Computed values

We ran SG4 on Y9Cu2Pd22Au3 in P1 (close pair) (remark: doubtful: it includes the strain energy of another functional's geometry) and found that its energy of the pair relative to the two isolated defects is 0.114 eV.